Formula & System & Method & Remark & Harmonic frequency ω of the band's lowest-frequency mode [cm⁻¹] & max. harmonic freq. in the band [cm⁻¹] \\
\hline
hydrogen-terminated silicon (100)-(2×1) with one hydrogen atom at each end of every dimer & band of the rock of CH3 bonded to N (mixed with the rock of CH3 bonded to C; the lower in wavenumber of 2 such; 5 modes per cell) at the reacting site after the step Si-H* + Hf(NEtMe)4 → Si-Hf(NEtMe)3* + HNEtMe, 1.2 nm² cell & r²SCAN+rVV10 & the product may have lower forms & 1095 & 1130 \\